DFT results

DFT (r2SCAN) run on tetragonal PbTiO3 (P4mm), interstitial Co finished: Bader charge on Co for defect charge state q = 0 = 0.60 e
DFT (r2SCAN) run on CuAu-ordered GaAlAs2, Co replacing Ga, alloy with ordered site occupancies finished: Bader charge on Co for defect charge state q = -1 = 0.56 e
DFT (r2SCAN) run on rhombohedral BaTiO3, Co interstitial (remark: this charge state isn't settled) finished: Bader charge on Co for defect charge state q = +4 = 1.47 e, Bader charge on Co for defect charge state q = +3 = 1.32 e, Bader charge on Co for defect charge state q = +2 = 1.07 e, Bader charge on Co for defect charge state q = +1 = 0.77 e, Bader charge on Co for defect charge state q = -1 = 0.49 e